Calculated properties

At the HSE06+D3(BJ)-ATM level, HfTi2VO8 [P-1] shows a magnetization M of 0.08 μ_B/atom.
At the PBEsol level, TiAlO3(11-20) surface [R3c] (film thickness 9.9 Å) shows a magnetization M of 0.20 μ_B/atom.
According to WC, a (110) thin film of PtFe (around 8 Å in thickness) has a magnetization M of 1.73 μ_B/atom.
At the r2SCAN level, Heusler TiFe2Sn(110) surface [Fm-3m] (film thickness 6.3 Å) (remark: doubtful) shows a magnetization M of 0.80 μ_B/atom.